{"compound": "FeIr", "space_group": "R-3m", "method": "DFT-PBEsol", "net magnetization [μB/atom]": 0.00}
{"compound": "CdMn3Te4", "space_group": "P-3m1", "system": "at 1.5 GPa", "method": "MACE-MPA-0 (machine-learned potential)", "average volume per atom [Å³ per atom]": 24.9}
{"compound": "B1 indium nitride", "method": "DFT (LDA)", "polycrystalline longitudinal elastic wave velocity vl [km s⁻¹]": 6.243, "transverse sound velocity vt of the polycrystalline aggregate [km s⁻¹]": 3.569, "elastic Debye temperature θD [K]": 510.2, "measured": "InN (P63mc): Debye temperature 660 K (298 K)"}
{"compound": "24R-silicon carbide", "space_group": "R3m", "system": "uniaxial [0001] strain of -0.75%", "method": "DFT (LDA)", "ΔE vs. the undeformed cell [meV per atom]": 1.012, "σ (uniaxial, tension positive) [GPa]": -4.175}
{"compound": "TiSe2", "system": "sheet", "method": "DFT-PBE", "workfunction [eV]": 5.26}
{"compound": "ScSbSeTe2", "system": "sheet, +1% uniaxial strain along a shortest lattice vector, other dimensions held", "method": "DFT-HSE06", "remark": "doubtful: the k-points may have missed a band edge, or a crossing of bands", "ionization potential [eV]": 6.27}
{"compound": "Rh2O3(II)-type indium oxide", "method": "DFT-PBE", "energy per atom referenced to the Ia-3 structure [meV per atom]": 50.44}
{"compound": "NaCl-type magnesium selenide", "method": "HSE06@PBE", "computed bandgap [eV]": 2.71, "measured": "MgSe (zincblende, F-43m): band gap 4.0 eV"}
{"compound": "lautite (CuAsS)", "space_group": "Pnma", "system": "-0.5% (010) biaxial strain", "method": "DFT-PBE", "computed bandgap [eV]": 0.00}
{"compound": "NbTi3HfN5", "space_group": "I4mm", "method": "DFT (LDA)", "density of states within about 0.2 eV of the Fermi energy [states/eV per atom]": 0.372}
{"compound": "BaCaZr2O6", "space_group": "Amm2", "method": "rigid-ion Morse (force field)", "average volume per atom [Å³ per atom]": 14.4}
{"compound": "Au4ReEr", "space_group": "F-43m", "system": "using the ErRePt4 cell parameters", "method": "DFT-PBEsol", "net magnetization [μB/atom]": 0.51}